Crystal  System  Functional  H adsorption energy (HSE06+D4) [eV]
3R-molybdenum disulfide  (11-20) face  the study of adsorption in HSE06+D4 (starting from r2SCAN's structures)  -0.78